First-principles data

[DD-r²SCANH] Y2ZrO5 (space group #15), neutral Y self-interstitial, 32-site supercell: calculated maximum bandgap in the neighbourhood of the Fermi energy = 4.261 eV, calculated highest occupied to lowest unoccupied eigenvalue gap = 1.615 eV, total spin magnetic moment of the cell = 1 μB, maximum local spin moment = 0.390 μB